Computed values

| Formula | Space group | Case | Functional | Remark | Result |
|---|---|---|---|---|---|
| Ba2GaSnAs | P2_1/m, monoclinic | (0 1 0) surface, film thickness 9.2 Å | WC | - | E_vac − E_VBM 2.72 eV |
| TlCdSbBr6 | P312, trigonal | (11-20) surface, film thickness 10.7 Å | DFT-HSE06 | - | mean nearest-neighbour (NN) spacing 2.676 Å; z_max − z_min of the slab's atomic positions 10.98 Å; min. internuclear distance 2.555 Å |
| MgPbSn4Se6 | P2/m, monoclinic | neutral V_Se (site 2 of 4), 24-site supercell, all Δμ = 0 relative to the elemental phases | vdW-DF2 | doubtful: it includes the strain energy of another functional's geometry | formation energy E_f 1.70 eV |
| TiZnGa | P-6m2, hexagonal | (11-20) surface, film thickness 16.7 Å | DFT-HSE06 | - | average DOS within approximately ±0.2 eV of the Fermi level 0.353 states/eV per atom |